At the RPBE//r²SCAN+rVV10 level, the etch step (*Ge)2(*GeBr)GeBr + HF(g) → (*Ge)2GeBrF + *GeHBr (HF breaking the Ge-Ge dimer bond) on Br-terminated Ge(100)-(2×1) (one Br per dimer atom) (1.28 nm² cell) (remark: r2SCAN+rVV10 missed its lab check on barriers) shows an activation energy from the adsorbed state of 1.87 eV, a transition-state energy minus the sum of the isolated reactant energies of 2.15 eV, a ΔE‡_rev of 0.91 eV and a ΔE‡_overall (maximum of E$_j$ − E$_i$ with state j after state i) of 2.15 eV.
At the HSE06-D3(BJ)//r²SCAN+rVV10 level, the reaction O-H* + InMe2(dmp) → O-InMe(dmp)* + CH4 (first ligand exchange; dmp = 3-dimethylaminopropyl) on OH-terminated α-cristobalite SiO$_2$(101) with 4.9 OH nm⁻² as single silanols (1.63 nm² cell) (remark: r2SCAN+rVV10 missed its lab check on barriers) shows an activation energy from the adsorbed state of 0.74 eV, an energy of the activated complex with the isolated reactants taken as zero of -0.16 eV and an E(TS) − E(adsorbed products) of 1.30 eV.